DFT-r2SCAN predicts that a substitutional F impurity at the N site neighboring interstitial F in wurtzite gallium nitride (P63mc, no. 186) (in the q = +1 charge state) has a Ga Bader charge (one atom, 2.1 Å from the defect center) of 1.70 e, an avg. Bader charge (2 Ga sites, 2.3 Å from defect center) of 1.67 e, a Ga Bader charge (one atom, 2.5 Å from the defect center) of 1.67 e, a N Bader charge (one atom, 3.0 Å from the defect center) of -1.58 e, an avg. Bader charge (3 N sites, 3.1 Å from defect center) of -1.60 e and a Ga Bader charge (one atom, 3.2 Å from the defect center) of 1.65 e.